Calculated properties

When the reaction SiMe3* → SiMe2* + Me* (further dissociation; following SiMe3(NMe2) → SiMe3* + NMe2*; the grafted Si is bonded to three Cu of the surface) on pristine Cu(111) surface (0.88 nm² surface cell) is calculated with r2SCAN+rVV10, the E_ZPE(TS) − E_ZPE(initial state) is -0.06 eV and the zero-point vibrational contribution to the energy of reaction is -0.08 eV.
We ran r2SCAN+rVV10 on the reaction SiH4(g) → SiH3* + H* (dissociative adsorption) at the two atoms of one dimer (bare Ge and bare Ge) on bare Ge(001)-(2×1) surface, biaxial strain −1.5% (2.48 nm² surface cell) and found that its ZPE shift of the forward reaction barrier, from the adsorbed state is -0.05 eV, its difference in zero-point energy between the transition state and the separated reactants is -0.02 eV, its change in the pre-reaction adsorption energy on including ZPE is 0.03 eV and its zero-point vibrational energy (ZPVE) correction to the reaction energy of the product relative to the separated reactants is 0.03 eV.
We ran r2SCAN+rVV10 on the ligand transfer F* + NbCl5 → Cl* + NbFCl4, which hands Cl to a top Si atom (originally bonded to 3 O and 1 F) on low-cristobalite SiO2(101) with 4.9 F per nm² (1.63 nm² surface cell) and found that its difference in zero-point energy between the transition state and the adsorbed state (TS minus adsorbed) is -0.01 eV, its ΔZPE‡ (separated reactants → TS) is 0.01 eV, its ZPE contribution to the adsorption energy of the unreacted adsorbed state is 0.02 eV and its zero-point correction to ΔEr, non-interacting reactants to non-interacting products is -0.02 eV.
We ran r2SCAN+rVV10 on the reaction SiH4(g) → SiH3* + H* (dissociative adsorption) at the two atoms of one dimer (bare Si and bare Si) on otherwise hydrogen-covered silicon (001)-(2×1) surface (2.36 nm² surface cell) and found that its ZPE shift of the forward reaction barrier, from the adsorbed state is -0.01 eV, its difference in zero-point energy between the transition state and the separated reactants is 0.02 eV, its change in the pre-reaction adsorption energy on including ZPE is 0.04 eV and its zero-point vibrational energy (ZPVE) correction to the reaction energy of the product relative to the separated reactants is 0.05 eV.